Calculated properties

Within r²SCAN+rVV10, Ba6 Bi1 Br3 Se2 (space group C2/m, monoclinic) is found to have a Ba 5p orbital occupancy per atom of 5.9, a band center ε_5p − EF of occupied Ba states of -14.94 eV, a Bi 6s orbital occupancy per atom of 1.8, a band center ε_6s − EF of occupied Bi states of -10.55 eV, a Bi 6p orbital occupancy per atom of 5.0 and a band center ε_6p − EF of occupied Bi states of -2.05 eV. Ge1 O8 W1 Y2 (space group I-4, tetragonal) was studied in r2SCAN, where its W 5d orbital occupancy per atom equals 3.1, its DOS-weighted average of E − E_VBM over occupied W 5d states equals -4.74 eV, its O 2p orbital occupancy per atom equals 4.9 and its DOS-weighted average of E − E_VBM over occupied O 2p states equals -2.38 eV. Within r2SCAN, Al3 In1 Pt4 Y2 (space group P-4m2, tetragonal) is found to have an In 5p orbital occupancy per atom of 2.3, a band center ε_5p − EF of occupied In states of -3.61 eV, an Al 3p orbital occupancy per atom of 2.2 and a band center ε_3p − EF of occupied Al states of -3.54 eV.